{"formula": "W2Ru3Al", "sg": "P4/mmm", "case": "at the lattice parameters of Ti2Ru3Al", "xc": "r2SCAN", "c-axis resistivity–mean free path product [10⁻¹⁶ Ω m²]": 15.92}
{"formula": "La2RhCuC", "sg": "P4/mmm", "case": "at the lattice parameters of La2RhAuC", "xc": "PBEsol", "c-axis resistivity–mean free path product [10⁻¹⁶ Ω m²]": 15.94}
{"formula": "Sc3Ru2Si", "sg": "P4/mmm", "xc": "r2SCAN", "c-axis resistivity–mean free path product [10⁻¹⁶ Ω m²]": 30.33}
{"formula": "Li4CuSi", "sg": "P4/mmm", "case": "at the lattice parameters of Au4CuSi", "xc": "PBEsol", "c-axis resistivity–mean free path product [10⁻¹⁶ Ω m²]": 29.30}
{"formula": "LaYCu2", "sg": "P4/mmm", "xc": "r2SCAN", "c-axis resistivity–mean free path product [10⁻¹⁶ Ω m²]": 14.64}
{"formula": "LaRu2Ge2", "sg": "I4/mmm", "xc": "r2SCAN", "c-axis resistivity–mean free path product [10⁻¹⁶ Ω m²]": 10.47}
{"formula": "YTa2Si2C", "sg": "P4/mmm", "case": "at the lattice parameters of YMo2Si2C", "xc": "r2SCAN", "c-axis resistivity–mean free path product [10⁻¹⁶ Ω m²]": 26.70}
{"formula": "Ga2AlP2As", "sg": "P-3m1", "xc": "r2SCAN", "c-axis resistivity–mean free path product [10⁻¹⁶ Ω m²]": 12.54}
{"formula": "TaNbMo4", "sg": "P-3m1", "xc": "r2SCAN", "c-axis resistivity–mean free path product [10⁻¹⁶ Ω m²]": 7.335}
{"formula": "Ta2V2CN", "sg": "P-3m1", "xc": "r2SCAN", "c-axis resistivity–mean free path product [10⁻¹⁶ Ω m²]": 14.51}
{"formula": "Y2LaInO", "sg": "P4/mmm", "case": "at the lattice parameters of Y2ScInO", "xc": "PBEsol", "c-axis resistivity–mean free path product [10⁻¹⁶ Ω m²]": 18.03}
{"formula": "ThCr2Si2-type BaRu2As2", "xc": "PBEsol", "c-axis resistivity–mean free path product [10⁻¹⁶ Ω m²]": 31.09}
{"formula": "Nb2Al", "sg": "P63/mmc", "xc": "r2SCAN", "c-axis resistivity–mean free path product [10⁻¹⁶ Ω m²]": 12.81}
{"formula": "Nb2Ru", "sg": "I4/mmm", "xc": "BLYP", "remark": "doubtful", "c-axis resistivity–mean free path product [10⁻¹⁶ Ω m²]": 10.02}
{"formula": "TiZnB", "sg": "P-3m1", "xc": "r2SCAN", "c-axis resistivity–mean free path product [10⁻¹⁶ Ω m²]": 38.49}
{"formula": "LaYSbC2", "sg": "I4mm", "case": "at the lattice parameters of LaYSbO2", "xc": "r2SCAN", "c-axis resistivity–mean free path product [10⁻¹⁶ Ω m²]": 15.40}
{"formula": "Ca2CuZn3", "sg": "R-3m", "xc": "r2SCAN", "c-axis resistivity–mean free path product [10⁻¹⁶ Ω m²]": 14.44}
{"formula": "Ba2SrCa", "sg": "P4mm", "xc": "r2SCAN", "c-axis resistivity–mean free path product [10⁻¹⁶ Ω m²]": 64.25}
{"formula": "HfV2C2N", "sg": "P3m1", "case": "at the lattice parameters of HfTi2C2N", "xc": "PBEsol", "c-axis resistivity–mean free path product [10⁻¹⁶ Ω m²]": 40.71}
{"formula": "SrYPt2Ga2", "sg": "P-3m1", "xc": "r2SCAN", "c-axis resistivity–mean free path product [10⁻¹⁶ Ω m²]": 28.64}
{"formula": "Ti2PtPdIn2", "sg": "P-6m2", "xc": "r2SCAN", "c-axis resistivity–mean free path product [10⁻¹⁶ Ω m²]": 5.439}
{"formula": "TaCu2Al3", "sg": "P4mm", "xc": "r2SCAN", "c-axis resistivity–mean free path product [10⁻¹⁶ Ω m²]": 12.77}
{"formula": "Zr2InMg", "sg": "P4/mmm", "case": "on the lattice of Zr2InAl", "xc": "r2SCAN", "remark": "doubtful", "c-axis resistivity–mean free path product [10⁻¹⁶ Ω m²]": 24.79}
{"formula": "MoNi2Ga", "sg": "P4/mmm", "xc": "r2SCAN", "c-axis resistivity–mean free path product [10⁻¹⁶ Ω m²]": 9.970}